compound & symmetry & case & functional & remark & result \\
\hline
GaN (gallium nitride) & - & tin–vacancy complex ($\mathrm{Sn_{Ga}}$–$\mathrm{V_{N}}$), charge +1, spin 1/2, about C1 symmetry, nucleus: N with 3 Ga at 1.95 Å and 1 Sn at 2.10 Å, 5.05 Å from the atom with the most spin & HSE06 hybrid DFT & - & l = 1 component of the spin population in the atom's PAW sphere 0.030 electrons \\
TMIn precursor adsorbed on a bare (110)-oriented RuO$_2$ substrate & - & non-dissociative adsorption, θ = 0.85 nm⁻² & r2SCAN+rVV10 & this method missed its lab check; the slab's magnetism is unchecked; the slab's magnetism is probably much exaggerated; at best metastable, as a reacted form is lower in r2SCAN+rVV10 & E$_{ad}$ (negative values indicate attraction to the surface) -1.47 eV \\
AuAl$_2$ (purple plague) & Fm$\bar{3}$m, cubic & antimony on the gold site ($\mathrm{Sb_{Au}}$) & optB86b-vdW on r2SCAN geometries & not checked against measurements & Sb impurity formation energy, referenced to bulk Sb and bulk Au 2.11 eV \\
a-InGaZnO (In:Ga:Zn = 2:1:2) & - & O atom (bonded to 3 In and 1 Zn; 2.53 Å from the defect) at an O vacancy with one H 2.1 Å away (charge -1; as H on metal; the missing O was bonded to 3 In and 1 Zn; the metals nearest to the vacant site are Zn at 1.7 Å, In at 1.7 Å, In at 2.1 Å, In at 2.6 Å and Zn at 3.6 Å) & r2SCAN meta-GGA & such values missed their lab check; a learned potential made the glass; it may ionize in a larger cell; metals trap two of the electrons, and in HSE06 such forms are almost never as stable as charge +1 & C_Q (e²qQ/h) of ¹⁷O -2.01 MHz; η$_Q$ 0.87 \\
alpha-cristobalite SiO$_2$ (101) surface carrying 4.9 × 10¹⁴ single silanols/cm² & - & band of the bend of OH bonded to Si and Zr (one mode per cell) at the reacting site after the step Zr-O-H* + HfCl4 → Zr-O-HfCl3* + HCl (earlier: ZrCl4 binds at O-H and loses Cl as HCl, then H2O replaces the grafted group's Cl with OH, releasing HCl (three times)), cell area 1.6 nm² & DFT (PBEsol) & such values missed their lab check in r2SCAN+rVV10; the product may have lower forms & ω$_{harm}$ 1048 cm⁻¹ \\
amorphous oxide of In and Ga in the atomic ratio 2:1 & - & O atom (neighbours In at 2.09 Å (which has 4 O), In at 2.11 Å (6 O), In at 2.29 Å (5 O), In at 2.49 Å (7 O); 2.86 Å from the defect) at an O vacancy holding two H (charge 0; as two H on metals; the missing O was bonded to 2 In and 2 Ga; nearest metals In at 1.9 Å, Ga at 2.1 Å, In at 2.1 Å, Ga at 2.9 Å and Ga at 3.4 Å) & LAK ΔSCF on r2SCAN geometries & not checked against measurements; a learned potential made the glass; includes a lasting rearrangement of the glass & O 1s chemical shift in binding energy, referenced to the average of all O sites in the defect-free film -0.86 eV \\
gas-phase ligand exchange RhCp(CO)2 + Al(CH3)3 → Rh(CH3)(CO)2 + Al(CH3)2Cp & - & - & ωB97X-D3(BJ) & - & molar reaction entropy Δ$_r$S at T = 298 K and p = 1 bar 16.3 J/(mol K) \\
OH adsorbed on Mo(321) with an Br precoverage of 6.3 nm⁻² & - & surface cell area 1.11 nm² & rev-vdW-DF2 & - & Bader charge on the adsorbate (net) -0.57 e; ΔΦ (after minus before adsorption) -0.11 eV; highest harmonic wavenumber of the adsorbate 3625 cm⁻¹ \\
amorphous In-Zn oxide (In:Zn = 1:2) & - & Zn atom (bonded to 4 O; 3.80 Å from the defect) (the lower in coupling of 2 such) at an O vacancy holding one H (charge +1; as H on metal; the missing O was bonded to 2 In and 2 Zn; nearest metals Zn at 1.9 Å, In at 2.0 Å, Zn at 2.3 Å, In at 2.4 Å and Zn at 3.3 Å) & HSE06 on r2SCAN geometries & such values missed their lab check; a learned potential made the glass & ⁶⁷Zn C_Q 25.5 MHz \\
unsupported (101) nanosheet comprising 12 cationic layers of orthorhombic Pca21-HfO$_2$ & - & P ∥ c, OH⁻(ads) on the P+ face and H⁺(ads) on the P− face, 1 of each per 36 Å² cell & r2SCAN+rVV10 & not checked against measurements; the bare film is only metastable; sensitive to the arrangement of H & change in ionization potential relative to the bare film (from the bulk VBM, averaged over both surfaces) -0.56 eV \\
dimerized Si(100) (2×1) with a single F chemisorbed on every dimer atom & - & one impact of a neutral 50 eV Ar atom, incidence at 75° to the normal, projectile path 0.63 Å from F raised 1.5 Å above the top and 1.83 Å from F raised 1.5 Å above the top, 0 K slab, depths from the highest atom of the host, negative above it & r2SCAN molecular dynamics & one trajectory, not a mean & potential energy change ΔV at 25.9 fs along the trajectory 0.00 eV; potential energy change ΔV at 30.1 fs along the trajectory 0.03 eV; potential energy change ΔV at 51.1 fs along the trajectory 0.74 eV; potential energy change ΔV at 60 fs along the trajectory 13.64 eV; potential energy change ΔV at 72.9 fs along the trajectory 3.47 eV; potential energy change ΔV at 111.2 fs along the trajectory 14.37 eV \\
tetragonal (P42/nmc) HfO2 with Ca on 6.25% of the cation sites and Nb on 12.5% of the cation sites & - & stress-free, one quasi-random Hf26Nb4Ca2O64 cell & r2SCAN meta-GGA & the same calculation in r2SCAN+rVV10 missed its lab check; the tetragonal cell is distorted, and is tetragonal only on average; the cell is held, and may deform if free & direction-averaged clamped-strain static permittivity 46.0; lowest eigenvalue of the clamped static dielectric tensor 18.2; median principal value of the static relative permittivity tensor, constant strain 47.6; highest principal component of the static clamped-strain permittivity 72.2 \\